First-principles data

the gas-phase ion-pair formation e⁻ + Si(NMe2)3(OiPr) → Si(NMe2)2(OiPr)⁻ + NMe2⁺ (rearranged) + e⁻ was studied in ωB97M-V//ωB97X-D3(BJ) (remark: not checked against measurements), where its thermochemical threshold at 0 K equals 8.87 eV.
the gas-phase DEA channel yielding GeCl3⁻ and neutral allyl from Ge(allyl)Cl3 was studied in CCSD(T)//ωB97X-D3(BJ) (remark: not checked against measurements), where its thermochemical threshold at 0 K equals -1.04 eV.
Within ωB97M-V//ωB97X-D3(BJ), the gas-phase dissociative ionization e⁻ + PdCl2(tmeda) → PdCl(tmeda)⁺ + Cl + 2 e⁻ (tmeda: tetramethylethylenediamine) (remark: not checked against measurements) is found to have a thermochemical threshold at 0 K of 9.72 eV.
Within B2GP-PLYP-D3(BJ)//ωB97X-D3(BJ), the gas-phase dissociative ionization e⁻ + Te(NHMe)(NEtMe) → Te(NEtMe) + NHMe⁺ (rearranged) + 2 e⁻ (remark: not checked against measurements) is found to have a thermochemical threshold at 0 K of 7.90 eV.
the gas-phase ion-pair formation e⁻ + Sn(OH)(iPr-amd) → Sn(iPr-amd)⁺ + OH⁻ + e⁻ (iPr-amd: N,N'-diisopropylacetamidinato) was studied in B2GP-PLYP-D3(BJ)//ωB97X-D3(BJ) (remark: not checked against measurements), where its thermochemical threshold at 0 K equals 7.63 eV.
the gas-phase dissociative ionization e⁻ + Pt(vtms)(CO)2 → Pt(CO)2⁺ + SiMe3(vinyl) + 2 e⁻ (vtms: vinyltrimethylsilane) was studied in B2GP-PLYP-D3(BJ)//ωB97X-D3(BJ) (remark: not checked against measurements), where its thermochemical threshold at 0 K equals 10.57 eV.
Within CCSD(T)//ωB97X-D3(BJ), the gas-phase dissociative ionization e⁻ + SnMe(NMe2) → SnMe + NMe2⁺ (rearranged) + 2 e⁻ (remark: not checked against measurements) is found to have a thermochemical threshold at 0 K of 8.56 eV.
Within B2GP-PLYP-D3(BJ)//ωB97X-D3(BJ), the gas-phase dissociative electron attachment e⁻ + LaH(NEtMe)2 → LaH(NEtMe) + NEtMe⁻ (remark: not checked against measurements) is found to have a thermochemical threshold at 0 K of 3.01 eV.
the gas-phase dissociative ionization e⁻ + GaCl2(NMe2) → GaCl2 + NMe2⁺ (rearranged) + 2 e⁻ was studied in PBE0-D3(BJ)//ωB97X-D3(BJ) (remark: not checked against measurements), where its thermochemical threshold at 0 K equals 8.89 eV.
Within r2SCAN-D4//ωB97X-D3(BJ), the gas-phase dissociative ionization e⁻ + LaCl2(OtBu) → LaCl(OtBu) + Cl⁺ + 2 e⁻ (remark: not checked against measurements) is found to have a thermochemical threshold at 0 K of 18.27 eV.
Within CCSD(T)//ωB97X-D3(BJ), e + SnF4(CO) → CO + SnF4+ + 2e (dissociative ionization, gas phase) (remark: not checked against measurements) is found to have a thermochemical threshold at 0 K of 14.59 eV.
the gas-phase dissociative electron attachment e⁻ + PtCl2(cod) → PtCl2⁻ + cod (cod: 1,5-cyclooctadiene) was studied in r2SCAN-D4//ωB97X-D3(BJ) (remark: not checked against measurements), where its thermochemical threshold at 0 K equals 0.15 eV.